Task: estimate the transition-state theory on optB88-vdW//r2SCAN+rVV10 result for the reaction O-H* + HfCp2Me2 → O-Hf(C5H5)2Me* + CH4 (HfCp2Me2 = bis(cyclopentadienyl)dimethylhafnium) on a-SiO2 (4.1 OH/nm²) (1.45 nm² cell, gas at 10 Pa) (remark: r2SCAN+rVV10 missed its lab check on sticking probabilities; a lower path may exist; one patch of a glass that a learned potential made; the slab has a lower form).
Answer: log10 of the net rate per site in s⁻¹, ignoring competing reactions (150 °C) 4.1, log10 of the net rate per site in s⁻¹, ignoring competing reactions (250 °C) 4.1, log10 of the net rate per site in s⁻¹, ignoring competing reactions (350 °C) 4.1 and log10 of the net rate per site in s⁻¹, ignoring competing reactions (450 °C) 4.0

Task: estimate the transition-state theory on r2SCAN+rVV10 result for the reaction RuO4 → RuO4* (with its Ru=O added across a bond of the surface's Si, which opens) on a-Si3N4 with 4.3 F/nm² and 4.3 NH/nm² (1.16 nm² cell, gas at 10 Pa) (remark: this method missed its lab check on sticking probabilities; its edge-sharing tetrahedra may be unusually reactive; one patch of a glass that a learned potential made; the product can fall back, so it assumes a further step that takes 1 s; the slab has a lower form; with estimated vibrations).
Answer: log10 of the net rate per site in s⁻¹, ignoring competing reactions (150 °C) -11.3, log10 of the net rate per site in s⁻¹, ignoring competing reactions (250 °C) -11.7, log10 of the net rate per site in s⁻¹, ignoring competing reactions (350 °C) -11.9 and log10 of the net rate per site in s⁻¹, ignoring competing reactions (450 °C) -12.1